Q: What does r2SCAN-D4/SMD//B3LYP-D4 give for the aqueous cleavage of the Si-O bond of Si(OSiH3)2(SiH3)-OSiH3 (a cluster model of silicon's native oxide) by F⁻ (3 further explicit waters, etchant at 1 mol/L, associative path) (remark: this method missed its lab check; in ωB97M-V/SMD it lies below a neighboring minimum, so is no barrier from that side)?
A: The Gibbs free energy of the first transition state (Si-F bond formation) relative to the separated reactants at 25 °C is 34.2 kJ mol⁻¹.